Simulation summary

formula & symmetry & case & functional & remark & result & measured \\
\hline
hexagonal BaZrAs2 & P63/mmc, no. 194 & - & PBEsol & - & density of states within about 0.4 eV of the Fermi level 0.233 states/eV per atom & - \\
CrP & P63/mmc & - & PBEsol & - & density of states within about 0.4 eV of the Fermi level 0.586 states/eV per atom & - \\
hexagonal InSn & P-6m2, no. 187 & superlattice, 1/1 stacking & GW (G₀W₀@PBEsol) & - & density of states within about 0.4 eV of the Fermi level 0.553 states/eV per atom & - \\
orthorhombic TaTiIr10 & Pmmm, no. 47 & superlattice, 1/1 stacking & LDA & - & density of states within about 0.4 eV of the Fermi level 0.767 states/eV per atom & - \\
Mn2CoNi & Cmmm & - & rev-vdW-DF2 & - & density of states within about 0.4 eV of the Fermi level 1.450 states/eV per atom; spin polarisation near the Fermi level 24.95 %; largest spin moment on one atom 1.017 μB & - \\
monoclinic VAgAu & Cm, no. 8 & superlattice, 1/1 stacking & MS-B86bl & - & density of states within about 0.4 eV of the Fermi level 0.600 states/eV per atom & - \\
trigonal Co2PdNi3 & P3m1, no. 156 & - & r2SCAN & - & density of states within about 0.4 eV of the Fermi level 1.069 states/eV per atom; spin polarisation near the Fermi level -73.47 %; largest spin moment on one atom 2.092 μB & - \\
monoclinic TiVB2 & P21/c, no. 14 & superlattice, 2/2 stacking & MS1 & - & density of states within about 0.4 eV of the Fermi level 0.411 states/eV per atom & - \\
L12 TiPd3 & - & - & r2SCAN & - & density of states within about 0.4 eV of the Fermi level 0.816 states/eV per atom & - \\
orthorhombic YLuBiO2 & Cmmm, no. 65 & superlattice, 1/1 stacking & LDA & - & density of states within about 0.4 eV of the Fermi level 0.114 states/eV per atom & - \\
AgF2 & Immm & - & rev-vdW-DF2 & - & density of states within about 0.4 eV of the Fermi level 0.650 states/eV per atom & - \\
hexagonal NbNi3 & P63/mmc, no. 194 & - & r2SCAN & - & density of states within about 0.4 eV of the Fermi level 0.561 states/eV per atom & - \\
L12 TiPt3 & - & - & r2SCAN & doubtful: the average over energy may be far from the value at the Fermi level itself, and can even change the other way & density of states within about 0.4 eV of the Fermi level 0.648 states/eV per atom & - \\
FeCoC & P2/m & 1 + 1 superlattice & PBEsol & - & density of states within about 0.4 eV of the Fermi level 0.984 states/eV per atom; spin polarisation near the Fermi level -35.47 %; largest spin moment on one atom 1.326 μB & - \\
PtPdNiAl & Pmmm & - & LDA & - & density of states within about 0.4 eV of the Fermi level 0.892 states/eV per atom; spin polarisation near the Fermi level -7.20 %; largest spin moment on one atom 0.141 μB & - \\
orthorhombic HfSnPb & Amm2, no. 38 & superlattice, 1/1 stacking & PBEsol & - & density of states within about 0.4 eV of the Fermi level 0.422 states/eV per atom & - \\
hexagonal TiPd2Al & P63/mmc, no. 194 & - & r2SCAN & - & density of states within about 0.4 eV of the Fermi level 0.616 states/eV per atom & - \\
Nb5Ag & Cmmm & - & WC & - & density of states within about 0.4 eV of the Fermi level 0.983 states/eV per atom & - \\
AlB2-type HfB2 & P6/mmm, no. 191 & - & HSE06 & - & density of states within about 0.4 eV of the Fermi level 0.087 states/eV per atom; shear modulus (Hill average) 261.5 GPa; Young's modulus (Hill average) 588.3 GPa; elastic constant C11 634.4 GPa; elastic constant C12 67.02 GPa; elastic constant C13 119.1 GPa & shear modulus = 236 GPa (hexagonal, average shear modulus), Young's modulus = 500 GPa (AlB2 type) \\
tetragonal Zr2Cu2SnSiP2 & P-4m2, no. 115 & - & LAK & - & density of states within about 0.4 eV of the Fermi level 0.168 states/eV per atom & - \\
tetragonal MoWIrCo & P4/mmm, no. 123 & superlattice, 1/1 stacking & LDA & - & density of states within about 0.4 eV of the Fermi level 0.690 states/eV per atom & - \\
orthorhombic Ni2ZnHgGa2 & Pmmm, no. 47 & superlattice, 1/1 stacking & SCAN+rVV10 & doubtful: the average over energy may be far from the value at the Fermi level itself, and can even change the other way & density of states within about 0.4 eV of the Fermi level 0.375 states/eV per atom & - \\
hexagonal Ba2PtCuBiSb & P-6m2, no. 187 & superlattice, 1/1 stacking & r2SCAN & - & density of states within about 0.4 eV of the Fermi level 0.419 states/eV per atom & - \\
orthorhombic Ba2Sr3Pt & Immm, no. 71 & - & MS-PBEl & - & density of states within about 0.4 eV of the Fermi level 0.983 states/eV per atom & - \\
rhombohedral Hf4InGaC2 & R-3m, no. 166 & superlattice, 1/1 stacking & rMS-RPBEl & - & density of states within about 0.4 eV of the Fermi level 0.282 states/eV per atom & - \\
cubic YLa3O & Pm-3m, no. 221 & - & r2SCAN & - & density of states within about 0.4 eV of the Fermi level 0.927 states/eV per atom & - \\
tetragonal YScAu2Cd2 & P4/mmm, no. 123 & superlattice, 1/1 stacking & r2SCAN & - & density of states within about 0.4 eV of the Fermi level 0.417 states/eV per atom & - \\
rhombohedral Ti3V3MoFe & R3, no. 146 & superlattice, 1/1 stacking & HSE06 & - & density of states within about 0.4 eV of the Fermi level 0.678 states/eV per atom & - \\
rhombohedral Zr3Ta3Ir2 & R32, no. 155 & - & HSE03 & - & density of states within about 0.4 eV of the Fermi level 0.644 states/eV per atom & - \\
Zn2SiGeP4 & Pm & 1 + 1 superlattice & HSE06 & - & density of states within about 0.4 eV of the Fermi level 0.053 states/eV per atom & - \\
tetragonal Ca2Pd4SnGeSi2 & P4mm, no. 99 & superlattice, 2/2 stacking & r2SCAN & - & density of states within about 0.4 eV of the Fermi level 0.474 states/eV per atom & - \\
trigonal Ni2Sn3 & P-3m1, no. 164 & - & r2SCAN & - & density of states within about 0.4 eV of the Fermi level 0.518 states/eV per atom & - \\